Simulation summary

Formula & Case & Functional & Remark & log10 k_f(200 °C) in s⁻¹ & log10 k_f(300 °C) in s⁻¹ & log10 k_f(400 °C) in s⁻¹ \\
\hline
step HCOOH* → COOH* + H* on TMM-precovered Ru(10-15) (2.2 TMM/nm²) & 1.35 nm² cell, tmm: trimethylenemethane & harmonic transition-state theory on RPBE//rev-vdW-DF2 & the layer rearranges into a lower form than its reference; an adsorbed state may be short-lived; the layer has a lower arrangement that the search missed; the barrier may be too high, as the path starts above the reactants' lowest state; counts from the reactant's rearranged layer; the top may be too high, as its layer is in a higher form than the reactant's; the search may have missed a lower arrangement of the layer & 8.7 & 9.5 & 10.0 \\